{"formula": "orthorhombic Na3O(NO2)", "sg": "Amm2", "xc": "GW (G₀W₀@r2SCAN)", "computed band gap [eV]": 2.93}
{"formula": "orthorhombic MgNiB", "sg": "Pnma", "case": "wavelength: 250, thickness: 10", "xc": "PBEsol, for the best-conducting or the mean polarisation", "remark": "above a zero of ε1 at 2.80 eV that is too damped to count", "energy of the lowest plasmon for the best-conducting or the mean polarisation [eV]": 9.70}
{"formula": "monoclinic Li3Cu2In5O10", "sg": "P2/m", "xc": "HSE", "computed least direct gap [eV]": 1.96}
{"formula": "rhombohedral CsTl3F4", "sg": "R3m", "xc": "r²SCAN", "formation energy [eV/atom]": -2.11}
{"formula": "ZnSnN2", "sg": "Pmc21", "xc": "a calculation of effective masses (r2SCAN on HSE06's structure, without spin-orbit coupling)", "hole mass in the lightest direction [mₑ]": 0.79, "hole mass in the heaviest direction [mₑ]": 2.20, "holes' distance to the next band at their edge [eV]": 0.04, "electrons' least distance to the next band, among the states near their edge [eV]": 2.47, "holes' least distance to the next band, among the states near their edge [eV]": 0.00, "mean mass of the heavier carrier in r2SCAN [mₑ]": 1.30}
{"formula": "LiZrCoH5", "sg": "Imm2", "xc": "r²SCAN", "largest atomic moment [μB]": 0.57, "magnetisation [T]": 0.00, "size of the spin polarisation at Fermi level [%]": 0.0, "lead of parallel spins over the best other order [meV per magnetic atom]": -18}
{"formula": "orthorhombic TlCuThTeSe2", "sg": "Cmcm", "xc": "DD-r2SCANH with spin-orbit coupling", "excess of the least direct gap over the band gap by DD-r2SCANH [eV]": 0.11}
{"formula": "tetragonal ordered K0.5Na0.5AlSe2", "sg": "I422", "xc": "r²SCAN", "electronic permittivity": 4.77}